DFT results

Gd2Cl3 (gadolinium sesquichloride) (space group C2/m)
functional: r2SCAN+rVV10
net magnetization: 0.0 μ_B/atom

Cl4 Hg1 Li2 (space group I-42m)
functional: HSEsol
mean atomic volume: 25 A^3/atom

Ni5 O12 V2 (space group P-1)
functional: HSE06
calculated direct band gap: 2.27 eV

Ta4BP (space group I422)
functional: r2SCAN
mean atomic volume: 15 A^3/atom